Calculated properties

| Compound | Symmetry | Theory | Remark | Average distance from the As site to its 2 nearest neighbors [Å] |
|---|---|---|---|---|
| BiAsOS₂ | Ima2 | DFT-PBEsol | doubtful | 2.037 |